## tetragonal Sn₃SiO₈ (I4̄2m, #121), keeping the Zr₃SiO₈ lattice
DFT-HSE06 results
average nearest-neighbor distance ⟨dNN⟩: 1.882 angstrom
d_avg (Sn site to first-shell neighbours): 2.106 angstrom